First-principles data

Li$_2$Ca$_9$Sn$_3$O$_4$ (Cmmm), (041) surface plane | r2SCAN+rVV10 | work function: 2.99 eV
Be3TaN3 (P63/mmc), (10-10) surface | DFT-r2SCAN | work function: 3.63 eV
Fe$_3$InN (Pm-3m), (111) surface plane | DFT-r2SCAN | work function: 4.64 eV
SrZr$_2$CN$_2$ (P-3m1), (01-14) surface plane | DFT-r2SCAN | work function: 2.63 eV
TaNiPd (P4/nmm), (001) surface plane, spin polarization neglected | DFT-r2SCAN | work function: 4.91 eV
Ni4B3 (C2/c), (11-1) surface, no spin | DFT-r2SCAN | work function: 4.80 eV
Mo$_4$NiPt$_3$ (Pmmn), (122) surface plane | DFT-r2SCAN | work function: 4.78 eV
TiAsS2 (P-3m1), (0001) surface | DFT-r2SCAN | work function: 5.87 eV
Sr$_3$Al$_{10}$Si$_2$ (C2/m), (101) surface plane | DFT-r2SCAN | work function: 3.77 eV
ThAl$_3$ (P6$_3$/mmc), (20-21) surface plane | DFT-r2SCAN | work function: 4.01 eV
NaPtGa$_2$ (R-3m), (0001) surface plane | DFT-r2SCAN | work function: 1.76 eV
SmRu2Si2 (P4/nmm), (112) surface | DFT-r2SCAN | work function: 4.22 eV
LuThSi$_2$ (C2/c), (221) surface plane | DFT-r2SCAN | work function: 3.52 eV
ordered HfGe$_{0.5}$Si$_{0.5}$ (Pmma), (001) surface plane | DFT-r2SCAN | work function: 4.52 eV
Y$_3$Ni$_2$RhSb$_3$ (Imm2), (130) surface plane, spin polarization neglected | DFT-PBEsol | work function: 3.86 eV
Ba$_2$PdGa (P2$_1$/m), (101) surface plane | DFT-r2SCAN | work function: 2.37 eV
CsPd$_3$ (R-3), (0001) surface plane | DFT-r2SCAN | work function: 1.82 eV
Ag$_2$Au$_8$Al (C2/m), (51-1) surface plane | RPBE | work function: 4.81 eV
Y2PdSn6 (Cmmm), (131) surface | DFT-r2SCAN | work function: 4.01 eV
LaRuGe (I4/mmm), (001) surface plane | DFT-r2SCAN | work function: 2.40 eV
Fe3C-type Pt$_3$Si, (011) surface plane | DFT-r2SCAN | work function: 5.37 eV
HfIrGe (Pnma), (112) surface plane | DFT-r2SCAN | work function: 4.45 eV
Ti2RuCu2 (I4/mmm), (105) surface | DFT-r2SCAN | work function: 4.35 eV
FeCoSi (Pnma), (100) surface plane | DFT-r2SCAN | work function: 4.41 eV